Task: estimate the DFT (PBEsol) result for Mn incorporated on the W sublattice (MnW) in Re1 W1 [Cmmm, no. 65] (dopant: Mn, 25%).
Answer: near-Fermi-level density of states (DOS, window half-width ≈ 0.4 eV) 0.835 states/eV per atom, spin polarisation of the electronic states near the Fermi level 9.06 %, total magnetic moment per cell 2.588 Bohr magnetons and maximum site-projected spin moment 2.500 Bohr magnetons

Task: estimate the DFT (PBE) result for the Pb1 S1 Se1 Sn1(11-20) surface [R3m, no. 160] (film 6.4 angstroms in thickness).
Answer: average nearest-neighbor distance ⟨dNN⟩ 2.652 Å, geometric slab thickness excluding atomic radii 4.189 Å and shortest interatomic distance d_min 2.538 Å

Q: What does DFT (PBE) give for a neutral Ga antisite on the P site (GaP) in Ga1 In3 P4 [P-43m, no. 215] (supercell of 32 atoms)?
A: The mean outward displacement of first-shell atoms from the defect site is 0.056 Å and the displacement d_max of the most displaced host atom is 0.110 Å.

Q: What does DFT (PBEsol) give for neutral interstitial As (As_i) in As1 Ga2 P1 [P3m1, no. 156] (supercell of 36 atoms)?
A: The displacement d_max of the most displaced host atom is 0.930 Å.